{"formula": "rhombohedral Cl6Na2Pd", "sg": "R-3", "xc": "rVV10", "average electron effective mass [m_0]": 1.98}
{"formula": "monoclinic F6SrZn2", "sg": "C2/m", "xc": "r²SCAN", "average electron effective mass [m_0]": 0.55}
{"formula": "trigonal Ca2I6Mn", "sg": "P-31m", "xc": "SOGGA", "remark": "doubtful", "average electron effective mass [m_0]": 2.33}
{"formula": "In2Te5(II)", "sg": "C2/c", "case": "sheet, 3 layers", "xc": "vdW-DF-cx", "average electron effective mass [m_0]": 0.27}
{"formula": "monoclinic KNaPb4Rb2Sb4", "sg": "Cm", "xc": "HSE", "remark": "doubtful", "average electron effective mass [m_0]": 0.27}
{"formula": "monoclinic Bi2O7Te2", "sg": "C2/m", "xc": "GGA-PBEsol", "remark": "doubtful", "average electron effective mass [m_0]": 0.67}
{"formula": "monoclinic Cd3MgS3Se2Zn", "sg": "Cm", "xc": "LDA", "average electron effective mass [m_0]": 0.11}
{"formula": "monoclinic Hf2SSe5Sn", "sg": "Cm", "xc": "SCAN+rVV10", "average electron effective mass [m_0]": 0.47}
{"formula": "monoclinic CdHgMgO3", "sg": "Cc", "xc": "r²SCAN", "average electron effective mass [m_0]": 0.17}
{"formula": "monoclinic Ga4SSe3Te2", "sg": "Cm", "xc": "HSE", "average electron effective mass [m_0]": 0.38}
{"formula": "monoclinic CaO4Sb2", "sg": "C2/m", "case": "isolated sheet, 2 layers thick", "xc": "HSE06+D3(BJ)", "average electron effective mass [m_0]": 0.70}
{"formula": "tetragonal AgAuBr6Cs2", "sg": "I4/mmm", "xc": "GGA-PBEsol", "average electron effective mass [m_0]": 0.23}
{"formula": "monoclinic O4ScTa", "sg": "P21", "xc": "GGA-PBEsol", "average electron effective mass [m_0]": 1.94}
{"formula": "LaBiIn2O6", "sg": "Pmn21", "xc": "revTPSS", "average electron effective mass [m_0]": 1.03}
{"formula": "monoclinic F6Mn2Sr", "sg": "C2/m", "xc": "r2SCAN+rVV10", "remark": "not the ground state", "average electron effective mass [m_0]": 0.57}
{"formula": "monoclinic Pb4SSeTe2", "sg": "Cm", "xc": "r²SCAN", "remark": "doubtful", "average electron effective mass [m_0]": 0.15}